PBE0-D3(BJ)//ωB97X-D3(BJ) run on gas-phase reaction (C5H5)Ta(CO)4 + HCl → TaCl(CO)4 + C5H6 (remark: the same calculation in ωB97M-V missed its lab check on transition metals' reaction enthalpies) finished: reaction enthalpy at 298 K = 90.4 kJ/mol